| compound | symmetry | case | method | remark | result |
|---|---|---|---|---|---|
| GaCs$_{2}$F$_{5}$ | P4/mmm | element: F, temperature: 800, vacancies: 0 | PET-MAD, by classical dynamics | an upper limit | log10 D*(F) at 800 K (value or upper limit, perfect crystal, universal-potential MD) -8.16 cm²/s; base-10 logarithm of the fluorine ionic conductivity (or its upper limit) in the pristine crystal at 800 K from molecular dynamics with a universal interatomic potential -3.36 S/cm |
| CaLu2Se4 | R-3m | - | HSE06+D3 | - | ΔE$_{f}$ -2.10 eV per atom |
| KP4N7 | Pmn21 | (001) surface | DFT (r2SCAN) | may be polar | surface energy σ 1.61 J m-2 |
| Pt/Ru(0001) at 160 °C and 10000 Pa | - | - | RPBE | counted from water less hydrogen | ΔE_O 2.26 eV |
| Zn$_{2}$IrNi$_{2}$ | C2/m | - | DFT (r2SCAN) | the magnetic order is undecided | total magnetic moment per atom 0.16 μ_B/atom |
| CaRbAs | P4/nmm | - | DFT (r2SCAN) | - | calculated density 3.17 g/cm3; ΔE vs. competing phases -99 meV per atom; cohesive energy per atom 2.94 eV per atom |
| TiOF | P21/c | - | hybrid DFT (HSE06) | - | computed bandgap 1.61 eV |
| Sn$_{4}$Ir$_{4}$Ra$_{3}$ | I$\bar{4}$3m | - | r2SCAN+rVV10 | - | calculated density 11.16 g/cm3; cohesive energy per atom 4.90 eV per atom; total DOS at the Fermi energy 0.679 per eV per atom |